Si2N2O (Cmc21), Sb on Si's site, net spin 1 μB at charge -2 and 0 μB at charge -3, in a metastable form at charge -2 / DD-r2SCAN (remark: one charge is never the lowest (negative U); the same atoms are lower as another defect; such barriers missed their lab check, and real ones can be far lower) / classical e⁻ capture barrier (CCD curve crossing, q_initial = -2) 0.05 eV / Marcus barrier height for electron trapping at the defect with charge -2 0.04 eV
alpha-Al2O3 (R-3c), F on O's site next to Y on Al's site, in its lowest form at each charge / DD-r2SCAN (remark: not checked against measurements) / relaxation volume in charge state +1 with the Fermi level at the valence band maximum 13.9 Å^3 / relaxation volume for q = +1, EF at the CBM 21.9 Å^3 / change in formation energy per unit tensile biaxial strain in the (001) plane for charge state +1 with the Fermi level at the valence band maximum -405 meV/% / rate of change of the formation energy with uniaxial-stress tensile strain along [100], q = +1, Fermi energy at the valence band edge, lowest value over orientations -159 meV/% / max. dE_f/dε over orientations (uniaxial stress ∥ [100], tensile ε > 0, q = +1, EF = E_VBM) -126 meV/%
α-cristobalite SiO₂(101) surface with 4.9 single silanol groups per nm², band of the Si-O stretch of OH bonded to Hf and Si (one mode per cell) at the reacting site after the step O-HfCl3* + O → O-HfOCl2* + Cl (earlier: HfCl4 binds at O-H and loses Cl as HCl), A_cell = 1.6 nm² / GGA-PBEsol (remark: such values missed their lab check in r2SCAN+rVV10; the product may have lower forms) / harmonic frequency ω 776 cm-1
rhombohedral InGaZnO₄ (R3m) with Sb substituting for 11.1% of the Zn (1.4×10²¹ dopants per cm³), gallium and zinc occupying different crystal layers, neutral dopant superlattice, r2SCAN cell parameters of the undoped host, site symmetry m (Cs), SOC excluded / LAK on r2SCAN geometries (remark: not checked against measurements; another form is close in energy, and other methods may prefer it) / rigid-band Fermi level above the CBM of the pristine host at the same electron density 1.309 eV / DOS at the Fermi level in the rigid-band approximation (undoped host, same electron density) 2.1e+21 per eV per cm³
monoclinic Al₇ScN₈ (#8), Au dopant on an Al site (Au_{Al}), chemically ordered alloy, 2a site, 4 N neighbors, mean bond length 1.91 Å / r²SCAN / net atomic charge of Au from Bader analysis, defect charge state +1 0.72 e / net atomic charge of Au from Bader analysis, defect charge state -1 0.27 e / net atomic charge of Au from Bader analysis, defect charge state -2 0.01 e
GeSe with an amorphous structure, reaction Ge-Ge + HCl → Ge-Cl + H-Ge of one molecule with one Ge-Ge bond, at one 2.47 Å bond picked as typical, with the attacked Ge bonded to 2 Se and 2 Ge, and the leaving Ge to 2 Se and 2 Ge at angles of 91°, 102° and 151° to the bond, before the molecule comes / r2SCAN+rVV10 (remark: a learned potential made the glass) / net charge on the attacked Ge by Bader partitioning 0.53 e / QTAIM charge of the leaving Ge atom 0.52 e
amorphous In-Ga-Zn-O (In:Ga:Zn = 1:4:1), O atom (bonded to 3 Ga; 3.18 Å from the defect) at interstitial H (charge +1; as a hydroxyl; nearest metals Ga at 2.4 Å, Ga at 2.4 Å, Ga at 2.8 Å, Zn at 2.9 Å and Ga at 3.0 Å) / LAK on r2SCAN geometries (remark: such values missed their lab check; a learned potential made the glass) / ¹⁷O C_Q 4.96 MHz
a-InGaO (In:Ga = 1:5), Ga atom (neighbours O at 1.81, 1.81, 1.83 and 1.91 Å; nearest metal Ga at 2.83 Å), quenched structure 6, no defects / r2SCAN ΔSCF (remark: not checked against measurements; a learned potential made the glass) / core-electron binding energy shift ΔCEBE of Ga 2p from the Ga mean in the defect-free film -0.12 eV
Sb-doped Cu(111)/bcc Ta(110) coincidence interface, 1 solute per 0.78 nm², 14:10 surface unit cell match, twist angle 10.2°, Ta strain 3.1% and -2.7% / r²SCAN (remark: not checked against measurements; an idealized interface, with no sites tried inside the Ta; the conductor would break within itself first) / energy of segregation to the free tantalum fracture surface from substitutional solution in bulk copper (negative when exothermic) -2.62 eV
a-GaZnO (Ga:Zn = 1:5), O atom (bonded to 4 Zn; 3.85 Å from the defect) at interstitial H (charge -1; as a hydroxyl; nearest metals Ga at 2.3 Å, Zn at 2.6 Å, Zn at 2.7 Å, Ga at 2.7 Å and Ga at 3.4 Å) / HSE06 on r2SCAN geometries (remark: such values missed their lab check; a learned potential made the glass; metals trap two of the electrons, and in HSE06 such forms are almost never as stable as charge +1) / ¹⁷O C_Q -2.55 MHz
monoclinic HfO₂ (#14), Os dopant on a Hf site (Os_{Hf}), charge -1, spin 1/2, about C1 symmetry, nucleus: Hf with 7 O at 2.03 to 2.26 Å, 3.33 Å from the atom with the most spin / HSE (remark: hardly checked against measurements for such a metal; the isotropic part lacks core polarization) / smallest-magnitude principal value of the ¹⁷⁷Hf hyperfine tensor 12.4 MHz / intermediate-magnitude principal value of the ¹⁷⁷Hf hyperfine tensor 12.6 MHz / ¹⁷⁷Hf HFC principal value Aii (greatest in magnitude) 14.2 MHz
cubic ZnS (#216), Cu substituting for Zn at the S core of a 30° Shockley partial, Burgers vector 1/6⟨112⟩, line along ⟨110⟩, glide plane (111), core structure: glide set, unreconstructed, one defect per 15.2 Å of line / HSE06 on r2SCAN geometries (remark: the same calculation in r2SCAN missed its lab check in Si) / segregation energy to the dislocation for charge state 0, sign chosen so that positive means attraction 0.37 eV